1. surface reaction Ni(CH2CHCH2)2_ads → Ni(CH2CHCH2)(CH2CHCH)_ads + H_ads on NiAl(110), Al/Ni termination: rev-vdW-DF2 breaking C-H bond distance at the TS 1.79 Å, rigid-slab imaginary frequency at the first-order saddle point, given as a positive number 687 cm-1, q_Bader(ads) at the TS -1.19 e, ZPE correction to the forward barrier -0.13 eV
2. C2H4* → CH2CH* + H* on Ru(0001): rev-vdW-DF2 breaking C-H bond distance at the TS 1.57 Å, rigid-slab imaginary frequency at the first-order saddle point, given as a positive number 816 cm-1, q_Bader(ads) at the TS -0.40 e, ZPE correction to the forward barrier -0.13 eV
3. surface reaction CH3C_ads → CH2C_ads + H_ads on NiSi(111), Ni/Si termination: rev-vdW-DF2 breaking C-H bond distance at the TS 1.59 Å, rigid-slab imaginary frequency at the first-order saddle point, given as a positive number 850 cm-1, q_Bader(ads) at the TS -1.79 e, ZPE correction to the forward barrier -0.14 eV
4. CF3CHO* → CF3CO* + H* on Rh(211): rev-vdW-DF2 breaking C-H bond distance at the TS 1.56 Å, rigid-slab imaginary frequency at the first-order saddle point, given as a positive number 662 cm-1, q_Bader(ads) at the TS -0.39 e, ZPE correction to the forward barrier -0.12 eV
5. reaction Ir(MeCp)(chd)* → Ir(cyclo[CH2CHCHCHCHCH])(MeCp)* + H* on Ir(111), chd: 1,3-cyclohexadiene: rev-vdW-DF2 breaking C-H bond distance at the TS 1.60 Å, rigid-slab imaginary frequency at the first-order saddle point, given as a positive number 456 cm-1, q_Bader(ads) at the TS 0.56 e, ZPE correction to the forward barrier -0.07 eV
6. surface reaction CH2CHCCH_ads → CHCHCCH_ads + H_ads on CoSi2(110), Co/Si termination: rev-vdW-DF2 breaking C-H bond distance at the TS 1.64 Å, rigid-slab imaginary frequency at the first-order saddle point, given as a positive number 866 cm-1, q_Bader(ads) at the TS -1.77 e, ZPE correction to the forward barrier -0.15 eV
7. CH3OH(ads) → CH2OH(ads) + H(ads) on Mo(110) at a F precoverage of 7.1 nm⁻², cell cross-section 1.12 nm^2: rev-vdW-DF2 (remark: the barrier may be too high, as the path starts above the reactants' lowest state; the layer rearranges into a higher form than its reference, and a lower one may exist) breaking C-H bond distance at the TS 1.50 Å, rigid-slab imaginary frequency at the first-order saddle point, given as a positive number 1019 cm-1, q_Bader(ads) at the TS -0.28 e, ZPE correction to the forward barrier -0.18 eV
8. CH2CHC(ads) → CHCHC(ads) + H(ads) on Si-terminated Mo3Si(110): rev-vdW-DF2 breaking C-H bond distance at the TS 1.43 Å, rigid-slab imaginary frequency at the first-order saddle point, given as a positive number 835 cm-1, q_Bader(ads) at the TS -1.95 e, ZPE correction to the forward barrier -0.14 eV
9. reaction Ni(Me-amd)* → Ni(CH3NC(CH2)NCH3)* + H* on Si-terminated NiSi2(111), Me-amd: N,N'-dimethylacetamidinate: rev-vdW-DF2 breaking C-H bond distance at the TS 1.91 Å, rigid-slab imaginary frequency at the first-order saddle point, given as a positive number 291 cm-1, q_Bader(ads) at the TS -1.39 e, ZPE correction to the forward barrier -0.19 eV
10. reaction CH3CH(CH2)NC(CH3)NCH(CH3)CH3* + O* → CH3CH(CH)NC(CH3)NCH(CH3)CH3* + OH* on the Co(0001) surface: rev-vdW-DF2 breaking C-H bond distance at the TS 1.50 Å, H-O separation at the saddle point for the nascent bond 1.27 Å, rigid-slab imaginary frequency at the first-order saddle point, given as a positive number 1601 cm-1, q_Bader(ads) at the TS -1.76 e, ZPE correction to the forward barrier -0.15 eV
11. formation of CCHCHCHCC* and H* from CHCHCHCHCC* on the Mo/N-terminated β-Mo2N(001) slab: rev-vdW-DF2 breaking C-H bond distance at the TS 1.40 Å, rigid-slab imaginary frequency at the first-order saddle point, given as a positive number 599 cm-1, q_Bader(ads) at the TS -2.00 e, ZPE correction to the forward barrier -0.17 eV
12. surface reaction CH2CNCH_ads → CHCNCH_ads + H_ads on IrAl(110), Al/Ir termination: rev-vdW-DF2 breaking C-H bond distance at the TS 1.52 Å, rigid-slab imaginary frequency at the first-order saddle point, given as a positive number 887 cm-1, q_Bader(ads) at the TS -1.04 e, ZPE correction to the forward barrier -0.13 eV